Simulation summary

Crystal  Symmetry  Case  Functional  Result  expt.
monoclinic CdCu$_{2}$GeSTe$_{3}$  Cm  -  r2SCAN+rVV10  mass per unit volume 5.85 g/cc; signed distance to the hull of all other phases (positive above) 34 meV atom⁻¹; energy of cohesion 3.29 eV atom⁻¹  -
Cu16Cd7GaO32  C2  no spin  r2SCAN+U  mass per unit volume 6.75 g/cc; total DOS at the Fermi energy 0.115 per eV per atom  -
cubic MgSi$_{23}$  Pm$\bar{3}$n  -  r²SCAN  mass per unit volume 2.10 g/cc; signed distance to the hull of all other phases (positive above) 128 meV atom⁻¹; energy of cohesion 4.43 eV atom⁻¹  -
U₂RhGa₃  P6₃/mmc, hexagonal  -  r²SCAN  mass per unit volume 11.90 g/cc; signed distance to the hull of all other phases (positive above) 44 meV atom⁻¹; energy of cohesion 4.64 eV atom⁻¹; total DOS at the Fermi energy 0.59 per eV per atom  -
chalcopyrite AgGaTe$_{2}$  -  spin-restricted  r2SCAN+rVV10  mass per unit volume 5.96 g/cc; energy of cohesion 3.10 eV atom⁻¹  AgGaTe2 (I-42d): cohesive energy 2.81 eV per atom (mass spectrometry); AgGaTe2 (chalcopyrite, I-42d): density 6.05 g/cm³ (X-ray)
CoSn-type PtTl  -  -  r²SCAN  mass per unit volume 15.12 g/cc; total DOS at the Fermi energy 0.288 per eV per atom  -
Ba16Sn7GeS32  P1  -  r2SCAN+rVV10  mass per unit volume 4.29 g/cc; signed distance to the hull of all other phases (positive above) 2 meV atom⁻¹; energy of cohesion 4.59 eV atom⁻¹  -
orthorhombic La$_{3}$NiZn$_{3}$  Imm2  -  r²SCAN  mass per unit volume 6.52 g/cc; signed distance to the hull of all other phases (positive above) 27 meV atom⁻¹; energy of cohesion 3.30 eV atom⁻¹; total DOS at the Fermi energy 0.83 per eV per atom  -
tetragonal ordered Cd$_{0.8}$Zn$_{0.2}$Te  I$\bar{4}$  -  r2SCAN+rVV10  mass per unit volume 5.76 g/cc; signed distance to the hull of all other phases (positive above) 2 meV atom⁻¹; energy of cohesion 2.45 eV atom⁻¹  -
cubic Ba$_{2}$O$_{12}$Si$_{3}$Zr$_{2}$  P2$_{1}$3  -  r²SCAN  mass per unit volume 4.42 g/cc; signed distance to the hull of all other phases (positive above) 23 meV atom⁻¹; energy of cohesion 6.70 eV atom⁻¹  -
tetragonal B$_{2}$MoNb$_{2}$  P4/mbm  -  r²SCAN  mass per unit volume 8.25 g/cc; signed distance to the hull of all other phases (positive above) -39 meV atom⁻¹; energy of cohesion 6.89 eV atom⁻¹; total DOS at the Fermi energy 0.26 per eV per atom  -
orthorhombic N$_{3}$YZr$_{2}$  Immm  -  r²SCAN  mass per unit volume 6.79 g/cc; signed distance to the hull of all other phases (positive above) 31 meV atom⁻¹; energy of cohesion 6.91 eV atom⁻¹; total DOS at the Fermi energy 0.27 per eV per atom  -